According to TASK on r2SCAN geometries, α-Ga$_{2}$O$_{3}$:F (R-3c) with F_O on 2.08% of O sites, 1.3×10²¹ cm⁻³ (periodic charge-neutral doping, pristine r2SCAN lattice constants, SOC not included) (remark: not checked against measurements) has a M$_{rms}$·V$_{cell}$ for dopant scattering of electrons (q = 0.70 Å⁻¹, states 1.31 eV from E$_{c}$) of 29 eV Å³.
At the HSE06 on r2SCAN geometries level, Al-doped wurtzite CdSe (P6₃mc) with 6.25% of the Cd sites replaced by Al (1.1×10²¹ cm⁻³) (non-SOC calculation, ordered array of charge-neutral dopants, undoped r2SCAN+rVV10 cell parameters) (remark: not checked against measurements) shows a M$_{rms}$·V$_{cell}$ for dopant scattering of electrons (q = 0.45 Å⁻¹, states 0.98 eV from E$_{c}$) of 90 eV Å³.
According to LAK on r2SCAN geometries, rhombohedral (R3m) InGaZnO$_{4}$ in which 6.25% of the Zn is replaced by B ([B] = 7.7×10²⁰ cm⁻³) (crystal with separate Ga and Zn layers, neutral dopants in a periodic supercell, undoped r2SCAN lattice parameters, C$_{s}$ site symmetry, without SOC) (remark: not checked against measurements; another form is close in energy, and other methods may prefer it) has a M$_{rms}$·V$_{cell}$ for dopant scattering of electrons (q = 0.60 Å⁻¹, states 1.09 eV from E$_{c}$) of 13 eV Å³.